Computed values

PW6B95-D3(BJ)//ωB97X-D3(BJ) predicts that the gas-phase reaction Mo(CO)5 + Si(OH)(NH2)3 → MoH(OSi(NH2)3)(CO)5 (second reactant: a molecular model of a silanol on nitride; surface modeled: silicon nitride) (remark: not checked against measurements) has a 298 K activation enthalpy for the singlet channel measured from the separated-reactant asymptote of 85.1 kJ mol⁻¹.

CCSD(T)//PBE0-D3(BJ) predicts that the gas-phase reaction Rh(MeCp)(chd) + H2 → RhH(chd) + MeCpH (chd: 1,3-cyclohexadiene) (remark: not checked against measurements; the saddle lies below the separated products; oxidative addition wasn't searched) has an apparent enthalpy barrier of the single step at 298 K, relative to infinitely separated reactants of 182.6 kJ mol⁻¹.

ωB97M-V//ωB97X-D3(BJ) predicts that the gas-phase reaction Si(CH3)3(N(CH3)2) + SiH(NH2)3 → SiH(CH3)3 + Si(NH2)3(N(CH3)2) (second reactant: a molecular model of a hydride on nitride; surface modeled: silicon nitride) (remark: not checked against measurements) has a 298 K activation enthalpy for the singlet channel measured from the separated-reactant asymptote of 94.9 kJ mol⁻¹.

PBE0-D3(BJ) predicts that the gas-phase reaction SnH3(NiPr2) → SnH4 + iPrN=CMe2 (remark: not checked against measurements) has a single-step enthalpy barrier at 298 K of 230.4 kJ mol⁻¹ and a molar entropy of activation for one step at 298 K and 1 bar of -4 J/(mol K).

r2SCAN-D4//PBE0-D3(BJ) gives the gas-phase reaction Hf(OiPr)4 → HfH(OiPr)3 + Me2CO (remark: not checked against measurements; the saddle lies below the separated products) a single-step enthalpy barrier at 298 K of 174.8 kJ mol⁻¹.

PW6B95-D3(BJ)//ωB97X-D3(BJ) gives IrH(acac)(NH2) formation from Ir(acac) and NH3 via gas-phase oxidative addition (acac: acetylacetonate) (remark: the same calculation in ωB97M-V missed its lab check on activation energies) a 298 K activation enthalpy for the singlet channel measured from the separated-reactant asymptote of -64.8 kJ mol⁻¹.

PBE0-D3(BJ)//ωB97M-V gives the gas-phase reaction GaH2(NEt2) → GaH2(NHEt) + C2H4 (remark: not checked against measurements) a single-step enthalpy barrier at 298 K of 290.3 kJ mol⁻¹.

PW6B95-D3(BJ)//ωB97X-D3(BJ) gives the oxidative addition Ru(CO)4(g) + Si2H6(g) → Ru(SiH3)2(CO)4(g) (remark: the same calculation in ωB97M-V missed its lab check on activation energies) a 298 K activation enthalpy for the singlet channel measured from the separated-reactant asymptote of -17.6 kJ mol⁻¹.